First-principles data

Sc4Pt2CuZn (space group R-3m), (11-20) face, film thickness 6.9 Å by HSE06 => theoretical bandgap 0.0 eV